DFT results

## rhombohedral ordered CoGe$_{0.25}$Si$_{0.75}$ [R3, no. 146], +1.5% uniaxial strain along [0001], other dimensions held
GGA-PBE results
calculated bandgap: 0.00 eV

## half-Heusler AlLiGe
r²SCAN results
calculated bandgap: 0.30 eV

## ThAu [Cmcm], on the lattice of ThRh
AM05 results
calculated bandgap: 0.00 eV

## Mo2SeS3, sheet, +1.6% biaxial strain in its plane
HSE06@PBE results
calculated bandgap: 1.84 eV